[PBEsol] Sr8RuPt3 in Pm-3m: K0 = 36 GPa
[HSE06] Au7Si in Fm-3m, no. 225: K0 = 140 GPa
[Stillinger-Weber (force field)] Zn6S3SeTe2 in P3m1, no. 156: K0 = 100 GPa
[MACE-MPA-0 (machine-learned potential)] ordered WNi3Mg1.5Zn0.5 in I4mm, no. 107: K0 = 117 GPa